DFT results

| Compound | Space group | System | Theory | Result |
|---|---|---|---|---|
| MoPtS4 | P-6m2 | - | DFT (PBE) | D(E) averaged from about 0.2 eV below to about 0.2 eV above E_F 0.498 states/eV per atom |
| Na2FeO3 | Cmc21 | -0.5% (001) biaxial strain | PW91 | net magnetization 0.00 μB/atom |
| K2AgCoF6 | Fm-3m | - | SevenNet-0 (machine-learned potential) | compression modulus 42 GPa |
| InSbSe3 | R3m | (0001) in-plane biaxial strain of +1.5%, no out-of-plane cell relaxation | DFT-LDA | effective mass of electrons 0.30 m_e |